Computed values

formula, symmetry, theory, bulk modulus B [GPa]
Hg3Zn2Te5, C2, GGA-PBEsol, 45
AgCo2Cu2, P3m1, MACE-MPA-0 (machine-learned potential), 132
CoCu3Ni, Cm, r²SCAN, 175
NaRhS2, P-3m1, GGA-PBEsol, 73
CoNi4Ag3, Cmmm, GGA-PBEsol, 172
Sc3CoCu2, P4/mmm, PET-OMat-S (machine-learned potential), 97
AgSn4, P4/nbm, GGA-PBEsol, 57
Fe6MnCo2, R-3, MEAM (force field), 181
ordered Ta0.25Nb0.75NO, C2, r²SCAN, 204
B2NP, Pmc2_1, PET-OMAD-S (machine-learned potential), 221
Ag2Al7Y3, R-3m, HSE, 89
ordered LaP0.5As0.5, R-3m, PET-OMat-S (machine-learned potential), 67
AlAs2Zr6, P-62m, PET-OMat-S (machine-learned potential), 113
FePd4, I4/m, r²SCAN, 184
AsLa8NP2S3, C2/m, PET-OMat-S (machine-learned potential), 68
InN2Y, Pmmm, r²SCAN, 174